Crystal & Space group & Case & Functional & Remark & E$_{vac}$ − E$_{VBM}$ [eV] & observed \\
\hline
ZrSe$_{2}$I$_{2}$ & C2/m, #12 & sheet, 1 layer & HSE03+SOC & - & 6.1 & - \\
PbPo & Fm-3m & (110) surface, 13.9 Å film & r²SCAN+rVV10 & - & 4.7 & - \\
BaSiSe$_{3}$ & C2/m, #12 & (001) facet, 21.3 Å film & HSEsol & - & 5.5 & - \\
SrAs & Immm, #71 & (100) facet, 13.7 Å film & HISS & - & 3.2 & - \\
BaPdO$_{3}$ & C2/m, #12 & (010) facet, 5.6 Å film & PBEsol & - & 4.6 & - \\
Rb3OI & P63/mmc & (11-20) surface, 7.7 Å film & HSEsol+SOC & - & 3.0 & - \\
In$_{2}$AlAs$_{3}$ & P6$_{3}$mc, #186 & (10$\bar{1}$0) facet, 7.3 Å film & HSE06 & - & 5.4 & - \\
brookite TiO2 & Pbca & (010) surface, 4.6 Å film & PBEsol & - & 8.1 & TiO2 (anatase, I41/amd): ionisation energy 7.3 eV (valence band maximum relative to vacuum) \\
CdMn2Br6 & C2/m & sheet, 2 layers & r²SCAN+rVV10 & - & 6.6 & - \\
HBiSe2O6 & Cc & sheet, 3 layers & HSEsol+SOC & doubtful & 6.5 & - \\
CuBiS$_{2}$ & R$\bar{3}$m, #166 & (11$\bar{2}$0) facet, 10.4 Å film & HSEsol & - & 5.4 & - \\
In$_{2}$Te$_{3}$ & R$\bar{3}$c, #167 & (10$\bar{1}$1) facet, 6.1 Å film & HSE06 & - & 5.7 & - \\
KCuTe & P$\bar{6}$m2, #187 & (11$\bar{2}$0) facet, 19.7 Å film & LDA & - & 3.8 & - \\
MgSiPAs & Cc & (010) surface, 8.3 Å film & HSE06 & - & 5.6 & - \\
TiTaO4 & P2/c & (010) surface, 16.9 Å film & HSE06 & - & 5.2 & - \\
AgZn$_{2}$GaS$_{4}$ & - & (100) film, about 11 Å thick ({110} on the underlying tetragonal axes), with O for the outermost S & PBEsol & - & 6.5 & - \\
Mg3SSe2 & Immm & (100) surface, 9.5 Å film & SCAN & - & 5.1 & - \\
α-GaTe & - & sheet, 1 layer & LDA & - & 5.0 & GaTe (C2/m): ionisation energy 4.95 eV \\
Rb$_{2}$CuAuCl$_{2}$Br$_{4}$ & I4/mmm, #139 & (100) facet, 7.4 Å film & PBEsol & - & 6.2 & - \\
BaAgVTe$_{3}$ & P2$_{1}$/m, #11 & (001) facet, 9.5 Å film & HISS & - & 5.5 & - \\
ZrSn$_{2}$S$_{2}$Se$_{4}$ & - & sheet & r2SCAN & doubtful & 6.4 & - \\
PdNiF$_{6}$ & R$\bar{3}$, #148 & (11$\bar{2}$0) facet, 4.9 Å film & PBEsol & - & 8.4 & - \\
ZrGeO4 & P21/c & (010) surface, 9.3 Å film & r2SCAN & - & 7.9 & - \\
Li2Nb2Se3S & P3m1 & (11-20) surface, 5.2 Å film & PBEsol & - & 4.6 & - \\
KNaC$_{2}$ & Pnma, #62 & (010) facet, 13.6 Å film & N12-SX & - & 5.3 & - \\
Hg$_{2}$Zn$_{2}$STe$_{3}$ & Cm, #8 & (010) facet, 4.3 Å film & r²SCAN+D4 & - & 5.8 & - \\
MgZn$_{4}$Se$_{4}$Te & Imm2, #44 & (010) facet, 8.2 Å film & r²SCAN+D3(BJ)-ATM & - & 5.7 & - \\
K$_{3}$OBr & P4/mbm, #127 & (100) facet, 14.5 Å film & PBEsol & - & 1.6 & - \\
rock salt KBr & Fm$\bar{3}$m, #225 & (001) facet, 16.4 Å film & r2SCAN & - & 6.3 & KBr (Fm-3m): ionisation energy 8.37 eV (photoelectric threshold) \\
SrTe$_{3}$ & P$\bar{4}$2$_{1}$m, #113 & (100) facet, 3.9 Å film & PBEsol+D3(BJ) & - & 4.5 & - \\
AgSbS2 & P4mm & (100) surface, 8.2 Å film & PBEsol & - & 4.9 & - \\
SrO$_{4}$Cl$_{2}$ & Ccce, #68 & sheet, 2 layers & HSEsol & - & 5.6 & - \\